Simulation summary

1. the gas-phase dissociative electron attachment e⁻ + TiCl4(NH3) → TiCl3(NH3) + Cl⁻: CCSD(T)//ωB97X-D3(BJ) (remark: not checked against measurements; some of this molecule's thresholds have a large triples correction) Eth (thermochemical, 0 K) -0.20 eV